{"formula": "TiMoC", "sg": "R3m", "xc": "SevenNet-l3i5 (machine-learned potential)", "C44 [GPa]": 51.69, "isotropic Poisson ratio (VRH)": 0.353, "longitudinal sound velocity vl (polycrystalline) [km/s]": 6.324, "speed of sound (shear waves, polycrystal) [km/s]": 3.013, "Debye temperature from elastic constants [K]": 432.7}